Computed values

thermal ALD of TiSi₂ from TiF₄ with successive Si₂Cl₆ and H₂ doses, on the (021) face (a < c < b) of C49-TiSi₂ terminated by Si, doses: 10 Pa for 2 s then 100 Pa for 10 s then 100 Pa for 10 s, with 5 s purges | a mean-field microkinetic model on r²SCAN+rVV10//rev-vdW-DF2 (worse than guessing on published processes) (remark: this model missed its lab check; some by-products' volatility is assumed; no growth of TiSi2; that may be false, as this functional puts deposition too far uphill) | net areal density of Si atoms added per cycle at 300 °C 0.00 atoms/nm² | net areal density of Ti atoms added per cycle at 300 °C 0.00 atoms/nm²
thermal ALD of ZrSi2 on Si-terminated ZrSi2(021) (axes c < a < b) from ZrCpCl3, then SiH3CH3, doses: 10 Pa for 2 s then 100 Pa for 10 s, with 5 s purges | a mean-field microkinetic model on r²SCAN+rVV10//rev-vdW-DF2 (worse than guessing on published processes) (remark: this model missed its lab check; the model has no sink for the precursor's carbon, so any that stays limits growth; no growth of ZrSi2, with solid SiC favoured; that may be false, as this functional puts deposition too far uphill) | net areal density of Si atoms added per cycle at 100 °C 0.00 atoms/nm² | net areal density of Zr atoms added per cycle at 100 °C 0.00 atoms/nm² | net areal density of Si atoms added per cycle at 200 °C 0.00 atoms/nm² | net areal density of Zr atoms added per cycle at 200 °C 0.00 atoms/nm² | net areal density of Si atoms added per cycle at 300 °C 0.00 atoms/nm² | net areal density of Zr atoms added per cycle at 300 °C 0.00 atoms/nm²
TiSi thermal ALD on TiSi(210), Si-terminated (axes b < c < a), dosing Ti(N(CH₃)₂)4, then SiHCl₃, then H₂, doses: 10 Pa for 2 s then 100 Pa for 10 s then 100 Pa for 10 s, with 5 s purges | a mean-field microkinetic model on r²SCAN+rVV10//rev-vdW-DF2 (worse than guessing on published processes) (remark: this model missed its lab check; growth from the precursor alone may be false; the model has no sink for the precursor's carbon, so any that stays limits growth; some by-products' volatility is assumed; saturation is unsure, as dense layers rebuild the surface; self-limited growth; the amount may depend on the film's assumed reach; the precursor alone deposits more if its residues can form a compound) | net areal density of Si atoms added per cycle at 400 °C 5.1 atoms/nm² | net areal density of Ti atoms added per cycle at 400 °C 5.1 atoms/nm²
thermally activated (plasma-free) ALD of Ti₅Si₃ on Ti₅Si₃(0001) exposing both Si and Ti, half-cycles in the order Ti(CH₃)Cl₃, SiH₃N(CH₃)₂, doses: 10 Pa for 2 s then 100 Pa for 10 s, with 5 s purges | a mean-field microkinetic model on r²SCAN+rVV10//rev-vdW-DF2 (worse than guessing on published processes) (remark: this model missed its lab check; growth from the precursor alone may be false; the model has no sink for the precursor's carbon, so any that stays limits growth; saturation is unsure, as dense layers rebuild the surface; no growth of Ti5Si3, with solid SiC favoured; that may be false, as this functional puts deposition too far uphill) | net areal density of Si atoms added per cycle at 300 °C 0.00 atoms/nm² | net areal density of Ti atoms added per cycle at 300 °C 0.00 atoms/nm² | net areal density of Si atoms added per cycle at 400 °C 0.00 atoms/nm² | net areal density of Ti atoms added per cycle at 400 °C 0.00 atoms/nm²